We ran r2SCAN+rVV10 on acetic acid adsorbed on bare Ge(111), with adatoms and rest atoms (2×2) (coverage 0.60 per nm², intact) (remark: at best metastable, as a reacted form is lower in r2SCAN+rVV10) and found that its min. nonbonded d(O···Ge), O in adsorbate, Ge in surface is 3.08 Å, its largest change in C–O bond distance upon adsorption is -0.013 Å, its largest change in O–H bond distance upon adsorption is 0.009 Å and its largest change in C–H bond distance upon adsorption is 0.004 Å.